Calculated properties

amorphous In-Ga-O with In:Ga = 1:2, metal atom (of those within 4 Å) whose 1s level changes most at interstitial H (charge +1); LAK on r²SCAN geometries (remark: such values missed their lab check; a learned potential made the glass; some sites include a lasting rearrangement of the glass); size of the quadrupole coupling C_Q of ⁷¹Ga (mean over 21 sites where that is Ga): 19.8 MHz; size of the quadrupole coupling C_Q of ⁷¹Ga (lowest of 21 sites where that is Ga): 6.8 MHz; size of the quadrupole coupling C_Q of ⁷¹Ga (highest of 21 sites where that is Ga): 34.7 MHz; scatter (1σ) of the size of the quadrupole coupling C_Q of ⁷¹Ga (over 21 sites where that is Ga): 7.3 MHz; size of the quadrupole coupling C_Q of ⁷¹Ga (mean over the 11 sites where it's bonded to 4 O): 18.0 MHz; size of the quadrupole coupling C_Q of ⁷¹Ga (mean over the 10 sites where it's bonded to 5 O): 21.7 MHz